Computed values

r2SCAN+D3(BJ) gives Bi2SSe2 (R3m) a V/N of 28 Å³ per atom.
r2SCAN+SOC gives Zr4PdAu (No. 123) a V/N of 21 Å³ per atom.
DFT (PBEsol) gives Ti6CuNi (No. 123) a V/N of 15 Å³ per atom.
DFT (r2SCAN) gives Ag9Cu (Pmmm) a V/N of 17 Å³ per atom.
DFT (r2SCAN) predicts that InGaTeS5 (No. 1) has a V/N of 28 Å³ per atom.
DFT (PBEsol) gives PtCu2 (No. 141) a V/N of 13 Å³ per atom.
DFT (r2SCAN) predicts that Co2CuAl4 (No. 139) has a V/N of 13 Å³ per atom.
DFT (PBEsol) predicts that Ca2Zr3O8 (No. 12) has a V/N of 14 Å³ per atom.